Computed values

VZn (P4/nmm, #129) by r2SCAN => heat of formation 0.03 eV atom⁻¹